DFT results

TlPbCl3 (Pnma)
functional: r²SCAN+rVV10
modulus of rigidity (G): 7 GPa
E: 20 GPa

LuZrBi2 (P-3m1)
functional: r²SCAN+rVV10
density ρ: 10.05 g/cm³
formation energy ΔE_cp relative to the most competing phases: 58 meV atom⁻¹
energy of cohesion: 4.58 eV/atom
electronic DOS g(E_F): 0.46 per eV per atom

Cu3VSe4 (Fmm2)
functional: r2SCAN
magnetic moment: 0.0 Bohr magnetons per atom

Pt3In5 (I4/mmm)
functional: r2SCAN
modulus of rigidity (G): 32 GPa
E: 87 GPa

ZnAl2SnAs4 (I-4)
functional: G0W0 from r²SCAN (with r²SCAN's spin-orbit coupling added)
calculated G0W0+SOC direct band gap: 1.62 eV
calculated G₀W₀+SOC gap difference E_g(direct) − E_g(fundamental): 0.00 eV

Mg23HgN16(1 0 1) surface (P1)
functional: r2SCAN
surface energy: 1.5 J/m2

Hf2CN(10-12) surface (P6_3/mmc)
functional: r2SCAN
work function φ: 3.6 eV

K3BiS3 (P2_13), H_i
functional: the study of a defect (r²SCAN+rVV10, against HSE06's band edges)
E_form (mid-gap Fermi level, growth conditions favoring the defect): 1.34 eV
E_f(H_i⁺, E_F = E_VBM): -0.36 eV

LaAcCoAlO6(1 1 0) surface (F-43m), spin-paired calculation
functional: r2SCAN
remark: may be polar
surface energy: 3.5 J/m2

CuMnTeO6(0 0 1) surface (C2), slab: large
functional: r2SCAN
r2SCAN E_ad(H2O): -1.14 eV
r2SCAN E_ad(NH3): -1.55 eV
adsorption energy of H2O relative to that of NH3 at the r²SCAN level: 0.42 eV

SnNb5S12 (Pmma)
functional: r²SCAN+rVV10
magnetic moment: 0.0 Bohr magnetons per atom

Ca4Ta2O9 (P-3c1), neutral v_Ta
functional: r2SCAN
change in total supercell magnetisation on introducing a vacancy: 1 μB